Simulation summary

At the PET-OMat-S+D3(BJ) (machine-learned potential) level, Cu₂PbSnSe₄ (space group I4̄) shows a formation energy of -0.2 eV per atom.

According to DFT (PBE), BaPbSn₂O₆ (space group Amm2) (remark: without LO-TO splitting) has an ω_max(Γ) of 651 cm⁻¹.

At the Tersoff (force field) level, zincite (ZnO) (+3% biaxial strain in the (0001) plane) shows a total energy per atom referenced to zero strain of 14.57 meV per atom and an average in-plane stress (tensile positive) of 6.503 GPa.

At the DFT (PBEsol) level, GaAl₂PAs₂ (space group P3m1) (at 1 GPa) (remark: without LO-TO splitting) shows an ω_max(Γ) of 427 cm⁻¹.

According to WC, MgGeAs2 (space group I-42d) (on the lattice of MgSiAs2) has a bulk modulus B0 of 72 GPa.

At the DFT (PBEsol) level, ordered AlAs₀.₂₅Sb₀.₇₅ (space group R3m) (+2% biaxial strain in the (0001) plane) shows a hole effective mass (harmonic mean over directions) of 0.437 m₀, a total energy per atom referenced to zero strain of 7.994 meV per atom and an average in-plane stress (tensile positive) of 2.260 GPa.

At the PET-MAD-S 1.6 (machine-learned potential) level, TaNbCN (space group P6̄m2) shows an average volume per atom of 11 A^3/atom.

At the DFT (r2SCAN) level, HfSn₃O₈ (space group Pmmm) shows a calculated band-gap energy of 1.5 eV.

At the LAK level, Pd3Ga7 (space group Im-3m) shows a near-Fermi-level density of states (DOS, window half-width ≈ 0.4 eV) of 0.209 states/eV per atom.

According to DFT (PBE), LaLuAl₂O₆ (space group P3̄m1) has a lattice constant a of 3.559 Å, a c lattice constant of 11.43 Å, a mass per unit volume of 6.141 g/cc and a mean distance to the closest neighbouring atom of 1.952 Å.

At the PW91 level, RbLuSe2 (space group R-3m) (-1.5% uniaxial strain along [0001]) shows a calculated band-gap energy of 2.0 eV.

According to PBE0@PBE, ZrI₄ (space group C2/c) (-0.75% biaxial strain in the (001) plane) has a calculated band-gap energy of 3.4 eV.